Calculated properties

PBEsol on HSE06 geometries gives the Sc–Be complex (Sc(Al)–Be(Al)) in wurtzite AlN [P6_3mc, No. 186] (charge +1, spin 1, about C1 symmetry, nucleus: Al with 4 N at 1.85 to 1.94 Å, 3.81 Å from the atom with the most spin) (remark: not a gapped ground state in this method; the isotropic part lacks core polarization) an isotropic ²⁷Al hyperfine coupling a of -7.77 MHz and an axial ²⁷Al hyperfine coupling b (A∥ = a + 2b) of 0.48 MHz.

DD-PBE0 on HSE06 geometries gives the Zn–N complex (Zn(Al)–N(O)) in α-Al2O3 (charge 0, spin 1, about C1 symmetry, nucleus: Al with 5 O at 1.84 to 1.96 Å and 1 N at 1.94 Å, 1.94 Å from the atom with the most spin) (remark: the isotropic part lacks core polarization) an isotropic ²⁷Al hyperfine coupling a of -13.6 MHz and an axial ²⁷Al hyperfine coupling b (A∥ = a + 2b) of 2.40 MHz.

r²SCAN on HSE06 geometries predicts that Al on C's site next to B on C's site in C [Fd-3m] (charge +1, spin 1/2, about Cs symmetry, nucleus: Al with 3 C at 1.80 to 1.84 Å and 1 B at 1.92 Å, part of the defect, 1.84 Å from the atom with the most spin) (remark: probably depends on the cell's size; the isotropic part lacks core polarization) has an isotropic ²⁷Al hyperfine coupling a of -30.2 MHz and an axial ²⁷Al hyperfine coupling b (A∥ = a + 2b) of 13.6 MHz.

DFT-HSE06 gives the Y–Al complex (Y(Ti)–Al(Ti)) in anatase TiO2 [I4_1/amd, No. 141] (charge -1, spin 1/2, about Cs symmetry, nucleus: Al with 6 O at 1.85 to 2.03 Å, part of the defect, 2.03 Å from the atom with the most spin) (remark: this charge is never the stable one; the isotropic part lacks core polarization) an isotropic ²⁷Al hyperfine coupling a of -13.1 MHz and an axial ²⁷Al hyperfine coupling b (A∥ = a + 2b) of 1.01 MHz.